Calculated properties

We ran ωB97M-V without VV10//ωB97X-D3(BJ) on gaseous [NbCl5]2 (name: niobium pentachloride dimer) and found that its μ_tot is 0.00 D.

We ran HSE06-D3(BJ)//r2SCAN+rVV10 on the reaction Si-H* + SiHCl3 → Si-SiCl3* + H2 on Si(110), with one H on each top Si atom (1.25 nm² cell) (remark: not checked against measurements) and found that its energy of the adsorbed products relative to the separated reactants is -0.29 eV, its E(separated products) − E(separated reactants) is -0.22 eV and its gaseous product desorption energy is 0.07 eV.